Calculated properties

crystal & symmetry & functional & result \\
\hline
TiCoGe & P$\bar{6}$2m & r²SCAN & nearest-neighbour bond length d(Co–Ge) 2.42 Å; nearest-neighbour bond length d(Ti–Co) 2.56 Å \\
Ra$_{4}$Ce$_{3}$O$_{10}$ & I4/mmm & r²SCAN & mean Ra Bader volume 28.7 Å^3; mean Ce Bader volume 15.1 Å^3; mean O Bader volume 15.8 Å^3 \\
Cs2LiLuCl6 & Fm-3m & r²SCAN+rVV10 shifted to the HSE06 gap & direct absorption edge (α = 10 μm⁻¹) 7.01 eV; direct-transition absorption coefficient α(589 nm) 0.00 per μm; η$_{max}$ of an ideal 0.5 μm thick solar cell (direct transitions only) 0.0 % \\
barium chlorate (Ba(ClO$_{3}$)$_{2}$) & Fdd2 & r²SCAN & m$_{e}$* 3.20 m_0 \\